Simulation summary

TaNbTi2C2 (space group No. 156) | HSEsol | calculated bandgap energy: 0.00 eV
MgHg2O3 (space group No. 71) | r²SCAN (remark: doubtful: it relaxed to a cell whose proportions differ from the given one's by over 8%) | average DOS within approximately ±0.2 eV of the Fermi level: 0.171 states/eV per atom